Simulation summary

When N on Si's site with added H near the interface of SiO2 on Si(001) (model 3) (7.3 Å into the Si from interface 1) is calculated with TASK (remark: one site in one model; shallow levels aren't counted; the passivant doesn't stay bonded at the defect), the stable charge across the gap of Si is 0.00 e.